{"formula": "trigonal Ni2Al3", "sg": "P-3m1, #164", "case": "one N atom captured by the Al monovacancy, lowest in energy of the symmetry-distinct Al sites", "xc": "r²SCAN", "remark": "not checked against measurements; the lowest interstitial has a host atom off its site, which may take a high barrier to reach; in the undisturbed crystal it would dissolve less, bind to vacancies more strongly and perhaps move faster; includes the vacancy's move to another kind of site", "log₁₀ cv for 50% N trapping at 100 °C (cv in vacancies per host atom)": -11.9, "log₁₀ cv for 50% N trapping at 400 °C (cv in vacancies per host atom)": -6.4, "log₁₀ cv for 50% N trapping at 800 °C (cv in vacancies per host atom)": -3.9}
{"formula": "aqueous cleavage of the Si-C bond of SiF3-CH2SiH3 (a cluster model of SiC or SiCO) by OH⁻ with N(CH3)4⁺", "case": "associative mechanism, 3 additional explicit waters, preformed etchant complex at 1 mol/L", "xc": "ωB97M-V/C-PCM//B3LYP-D4", "remark": "this method missed its lab check; no saddle was found, so a constrained structure stands in for it", "free energy of TS1 (Si–O formation with H transfer) relative to the isolated reactants at 25 °C [kJ mol⁻¹]": 38.0}
{"formula": "the gas-phase protolysis RhCl3F3 + HCl → RhCl4F2 + HF", "xc": "ωB97M-V//ωB97X-D3(BJ)", "Eckart transmission coefficient for the highest-energy transition state at 100 °C": 1, "Eckart transmission coefficient for the highest-energy transition state at 200 °C": 1, "Eckart transmission coefficient for the highest-energy transition state at 300 °C": 1, "Eckart transmission coefficient for the highest-energy transition state at 400 °C": 1}
{"formula": "gas-phase dissociation Ni(allyl)(hfac)⁻ → Ni(allyl)⁻ + hfac", "case": "hfac: hexafluoroacetylacetonato", "xc": "ωB97M-V//ωB97X-D3(BJ)", "remark": "not checked against measurements", "dissociation energy (T = 0 K) [eV]": 5.64}
{"formula": "zinc-blende Si0.5Ge0.5", "case": "nearest-neighbor Ga_Si–Ga_Si pair, an ordered alloy, charge -1, spin 1/2, about C2v symmetry, nucleus: Si with 4 Ge at 2.37 to 2.41 Å, 2.37 Å from the atom with the most spin, mean of 2 alike", "xc": "r2SCAN on HSE06 geometries", "remark": "the cell is far too small for this state; the isotropic part lacks core polarization", "²⁹Si Fermi contact term [MHz]": 2.93, "b(²⁹Si) (A∥ = a + 2b) [MHz]": -0.96}
{"formula": "clean MgO(100) after replacing O with 2 F at 11.4 nm⁻²", "case": "recoil ejection of O from the surface, primary knock-on atom O, 2.09 Å deeper than the outermost atom, 4 O–Mg bonds to the slab, directed along the normal toward vacuum, 1.41 nm² cell, 0 K", "xc": "r2SCAN molecular dynamics", "remark": "not checked against measurements; it probably has to squeeze past another atom", "minimum recoil energy for ejection [eV]": 13.6, "threshold recoil energy normalized to the frozen-atom removal energy": 1.39}
{"formula": "Nb monomer on Pt(111)", "xc": "r2SCAN+rVV10", "remark": "this method missed its lab check on metal adatoms; the program warned about an electronic state", "adatom adsorption energy, E_ads = E(slab+atom) − E(slab) − E(atom) [eV]": -7.006}
{"formula": "amorphous Ga-Zn-O with Ga:Zn = 2:1", "case": "Ga atom (bonded to 4 O and 1 H; to 4 O without the defect; 1.62 Å from the defect) at an O vacancy holding one H (charge +1; as H on metal; the missing O was bonded to 2 Ga and 1 Zn; nearest metals Ga at 1.6 Å, Zn at 1.9 Å, Ga at 2.1 Å, Zn at 3.4 Å and Zn at 3.7 Å)", "xc": "r²SCAN", "remark": "not checked against measurements; a learned potential made the glass; without the cell's charged background, about 0.2 eV higher per unit of positive charge; with the core hole its sign may differ", "Ga 1s BE shift (initial state only) vs. mean Ga BE of the defect-free film [eV]": -0.18, "change in the atom's initial-state Ga 1s binding energy on introducing the defect [eV]": 0.11}
{"formula": "RuAl(110) at a terrace Cl density of 1.0 per nm²", "case": "etch step *Ru + *Cl → RuCl(g) (the Ru is an adatom, and takes Cl from the terrace), in-plane supercell area: 1.00 nm2", "xc": "RPBE//r2SCAN+rVV10", "remark": "not checked against measurements; its electronic state is in doubt; r2SCAN+rVV10's magnetism here may be an artefact", "ΔE‡ [eV]": 0.28, "activation energy of the reverse reaction, measured from the adsorbed products [eV]": 0.81}
{"formula": "MoO2I2 on the (110) surface of molybdenum precovered with 7.1 CH3 species per nm²", "case": "periodic surface cell of 1.12 square nanometres", "xc": "rev-vdW-DF2", "shortest Mo_ads–Mo_surf distance [Å]": 2.57, "shortest I–Mo bond length between adsorbate and surface [Å]": 2.88, "shortest O–Mo bond length between adsorbate and surface [Å]": 2.04, "longest Mo-I bond length in the adsorbate [Å]": 2.89, "longest Mo-O bond length in the adsorbate [Å]": 2.24}
{"formula": "diamond-cubic Ge", "sg": "Fd-3m", "case": "Hg on Ge's site, at the measured lattice, charge 0, spin 1, about C3v symmetry, nucleus: Ge with 4 Ge at 2.44 to 2.45 Å, 6.24 Å from the atom with the most spin, mean of 3 alike", "xc": "HSE", "remark": "the ground state is unsure; probably depends on the cell's size; sensitive to the k-mesh; the isotropic part lacks core polarization", "a_iso(⁷³Ge) [MHz]": -1.39, "⁷³Ge axial hyperfine parameter b (defined by A∥ = a + 2b) [MHz]": -0.71}
{"formula": "tetragonal Ti2CN", "sg": "I41/amd, #141", "case": "Ca diffusion by exchange with a vacancy, atomically ordered alloy, impurity substituting for titanium and paired with a vacant titanium site", "xc": "r²SCAN", "remark": "this method missed its lab check; diffusion in real samples may be far faster", "activation energy of diffusion with equilibrium vacancies, referenced to bulk Ti [eV]": 10.03}